Calculated properties

The nearest metal to an H on metal at an O vacancy holding one H (charge +1) in a-InGaZnO4 at a low density of 5.53 g/cm³ was studied in LAK on r2SCAN geometries (remark: such values missed their lab check; a learned potential made the glass; some sites include a lasting rearrangement of the glass), where its ⁶⁷Zn QCC magnitude (C_Q), avg. of 4 sites where the metal is Zn equals 21.8 MHz, its minimum absolute nuclear quadrupole coupling constant C_Q of zinc-67 among 4 sites where that atom is zinc equals 19.6 MHz, its maximum magnitude of the ⁶⁷Zn quadrupolar coupling constant C_Q over 4 sites where that atom is Zn equals 27.3 MHz, its 1σ spread in the magnitude of C_Q(⁶⁷Zn) across 4 Zn sites equals 3.7 MHz, its mean absolute ⁷¹Ga quadrupolar coupling constant C_Q over 14 sites where that atom is Ga equals 17.5 MHz and its absolute ⁷¹Ga C_Q (lowest of 14 sites where that metal is Ga) equals 9.0 MHz.